Simulation summary

According to hybrid DFT (HSE06), a neutral Sn vacancy (site 2 of 2) in CaSn3Se4 [Cmmm] (32-atom cell, from the pure elements) (remark: doubtful: it includes the strain energy of another functional's geometry) has a formation energy E_f of 1.07 eV.